{"formula": "pair of neutral Cs and Lu atoms in vacuum", "case": "lowest-energy state found, with respect to the isolated atoms", "xc": "scalar-relativistic MP2", "remark": "not checked against measurements", "potential energy of interaction with the atoms 2 Å apart [eV]": 8.328, "potential energy of interaction with the atoms 2.4 Å apart [eV]": 2.620, "potential energy of interaction with the atoms 2.6 Å apart [eV]": 1.527, "potential energy of interaction with the atoms 2.8 Å apart [eV]": 0.922, "potential energy of interaction with the atoms 3 Å apart [eV]": 0.582, "potential energy of interaction with the atoms 3.25 Å apart [eV]": 0.384}
{"formula": "pair of neutral Li and Lu atoms in vacuum", "case": "lowest-energy state found, with respect to the isolated atoms", "xc": "scalar-relativistic MP2", "remark": "not checked against measurements", "potential energy of interaction with the atoms 1.5 Å apart [eV]": 5.192, "potential energy of interaction with the atoms 1.6 Å apart [eV]": 3.857, "potential energy of interaction with the atoms 1.8 Å apart [eV]": 2.213, "potential energy of interaction with the atoms 2 Å apart [eV]": 1.276, "potential energy of interaction with the atoms 2.2 Å apart [eV]": 0.744, "potential energy of interaction with the atoms 2.4 Å apart [eV]": 0.462}
{"formula": "an isolated pair of neutral Cr and Sb atoms", "case": "lowest electronic state found, relative to the separate atoms", "xc": "scalar-relativistic Hartree-Fock", "remark": "not checked against measurements", "potential energy of interaction with the atoms 0.7 Å apart [eV]": 627.9, "potential energy of interaction with the atoms 0.8 Å apart [eV]": 392.9, "potential energy of interaction with the atoms 0.9 Å apart [eV]": 259.0, "potential energy of interaction with the atoms 1 Å apart [eV]": 174.8, "potential energy of interaction with the atoms 1.1 Å apart [eV]": 117.4, "potential energy of interaction with the atoms 1.2 Å apart [eV]": 78.21}
{"formula": "an isolated pair of neutral Cl and Hf atoms", "case": "lowest electronic state found, relative to the separate atoms", "xc": "scalar-relativistic ωB97M-V", "remark": "not checked against measurements", "potential energy of interaction with the atoms 0.3 Å apart [eV]": 7160.8, "potential energy of interaction with the atoms 0.35 Å apart [eV]": 4780.6, "potential energy of interaction with the atoms 0.4 Å apart [eV]": 3310.1, "potential energy of interaction with the atoms 0.45 Å apart [eV]": 2333.7, "potential energy of interaction with the atoms 0.5 Å apart [eV]": 1668.5, "potential energy of interaction with the atoms 0.6 Å apart [eV]": 907.7}